Calculated properties

DFT (PBEsol) predicts that the (110) surface of Al3 V2 in P4/m, tetragonal (8.5 Å slab) has a density of states within about 0.2 eV of the Fermi level of 0.805 states/eV per atom.
N12-SX gives an ultrathin sheet of Pt3 S5 Se1 in Cm, monoclinic (1 ML) (remark: doubtful) an ionization potential of 6.57 eV.
r²SCAN+SOC predicts that the (100) surface of Hf2 N1 Ni1 Zn1 in P4/nmm, tetragonal (11.9 Å slab) has a density of states within about 0.2 eV of the Fermi level of 0.461 states/eV per atom.
r2SCAN meta-GGA predicts that neutral H at an interstitial site in Ca1 Mn1 O1 S1 in Cmc21, orthorhombic (cell size N_atoms = 32) (remark: not the ground state) has a net spin moment of the cell of 39 μB and a largest spin moment on one atom of 4.068 μB.
DFT (PBEsol) gives the (100) surface of Co3 Fe1 Pd3 in Imm2, orthorhombic (4.0 Å slab) a density of states within about 0.2 eV of the Fermi level of 1.171 states/eV per atom, a spin polarisation near the Fermi level of -73.68 % and a largest spin moment on one atom of 3.035 μB.
HSE06 hybrid DFT gives the (100) surface of Ag2 Ga1 In1 Se2 Te2 in C2, monoclinic (9.3 Å slab) (remark: doubtful: the cells may differ in a second way, such as a distortion that only some of them made, so their differences needn't come from the stated change) an electron affinity of 3.64 eV.
GLLB-SC gives Hf1 S1 Se3 Zr1 in Cm, monoclinic (remark: doubtful) an electron effective mass of 0.52 m_e.
HISS gives Ca1 Co2 Ga3 in Cmcm, orthorhombic a density of states within about 0.4 eV of the Fermi level of 0.360 states/eV per atom.
r²SCAN+D3(BJ)-ATM predicts that InGeTe3 in P-31m has a formation energy of -0.27 eV/atom.
r2SCAN meta-GGA predicts that Hf2 Nb1 Si8 Ti1 in Pm, monoclinic has a lattice constant a of 7.192 Å, a lattice constant b of 3.616 Å and a lattice constant c of 7.312 Å.
vdW-DF2 predicts that neutral B at an interstitial site in Hf5 Ir1 Ni2 in Fmmm, orthorhombic (cell size N_atoms = 32) has a density of states within about 0.4 eV of the Fermi level of 0.924 states/eV per atom.
r2SCAN meta-GGA gives a neutral Ag-on-Au antisite (site 2 of 3) in Ag1 Au4 Ba2 Si3 in P-4m2, tetragonal (30-atom simulation cell, with respect to the elemental phases) a formation energy of 0.51 eV.
GW (G0W0 from r²SCAN) predicts that substitutional Fe on the Cr site in Ba1 Cr1 S2 in P4/nmm, tetragonal (sublattice concentration 1/8) has a calculated widest gap near the Fermi level of 1.032 eV and a calculated gap between filled and empty levels of 1.032 eV.
r2SCAN meta-GGA gives Ge1 O4 Sc4 Sn1 in Cmmm, orthorhombic a reflectance at 589 nm of 15.68 %, a refractive index at 589 nm of 1.851, an extinction coefficient at 589 nm of 0.808, a refractive index at 193 nm of 1.428 and an extinction coefficient at 193 nm of 1.236.
r2SCAN meta-GGA predicts that the (101) surface of Al5 Co4 Pd1 in P4/mmm, tetragonal (5.5 Å slab) has a surface energy of 2.33 J/m2.
r2SCAN meta-GGA gives substitutional Pb on the In site in In1 Ni3 Sn2 in P6/mmm, hexagonal (sublattice concentration 1/6) a substitution energy of 0.79 eV.
r2SCAN meta-GGA predicts that the (110) surface of Ru4FeAl5 in P4/mmm (8.4 Å film) has a density of states within about 0.2 eV of the Fermi level of 0.631 states/eV per atom, a spin polarisation near the Fermi level of -21.63 % and a largest spin moment on one atom of 2.950 μB.
PET-OMAD-S (machine-learned potential) gives a neutral Pt vacancy in PtIn5 in I4/mcm (24-atom cell, Pt-rich) a formation energy of 1.65 eV.
r²SCAN+rVV10 predicts that ThSi2-type YSi2 has a density of states within about 0.4 eV of the Fermi level of 0.421 states/eV per atom.
DFT (PBEsol) predicts that Al2 S2 Se1 in Cc, monoclinic (remark: doubtful: it relaxed to a cell whose proportions differ from the given one's by over 8%) has a calculated band gap of 1.97 eV.
rMS-RPBEl predicts that a neutral In-on-Cu antisite in AgCu4In in F-43m (24-atom cell, from the pure elements) (remark: doubtful: it includes the strain energy of another functional's geometry) has a formation energy of 0.34 eV.
HISS gives an ultrathin sheet of Mo1 Se4 Ta1 in Pmma, orthorhombic (3-layer) a density of states within about 0.2 eV of the Fermi level of 0.369 states/eV per atom.
DFT (PBEsol) gives the (101) surface of Fe1 Pt5 in P4/mmm, tetragonal (8.0 Å slab) a mean distance to the nearest neighbour of 2.619 Å, a distance between the film's outermost nuclei of 6.822 Å and a shortest distance between two atoms of 2.553 Å.
HSE06 hybrid DFT gives Mg3CdTa2Pd18 in I4mm (remark: doubtful: it includes the strain energy of another functional's geometry) an energy of mixing from Mg2TaPd9 and Cd2TaPd9 in the P4/mmm structure of 0.052 meV/atom.